* Li2ThGeSe2S2 (P2/m): GGA-PBEsol hole effective mass m_h* harmonically averaged over directions 0.317 mₑ, G_H 25.07 GPa, E_Hill 63.47 GPa, highest Γ-point phonon frequency of the simulation cell 310.7 cm-1, VRH Poisson's ratio 0.266, longitudinal wave speed c_L in a polycrystal 3.882 km s⁻¹
* LuCoZn (Imma), on the lattice of ScCoZn: r²SCAN electronic DOS in a window of about ±0.2 eV centered on the Fermi energy 0.544 states/eV per atom
* AgLaMo2O8 (#82), at 15 gigapascals: HSE06+BSE (remark: doubtful) E_b^exc of the direct-exciton ground state 0.509 eV, energy of the first bright exciton 2.861 eV, index of refraction at 589 nm (excitons included) 2.496
* CaO6Pb2Pt (#65), under uniaxial strain of +4.5% in the [100] direction: GGA-PBEsol E(ε) − E(0) 13.79 meV/atom, applied uniaxial stress (σ > 0 for tension) 6.976 GPa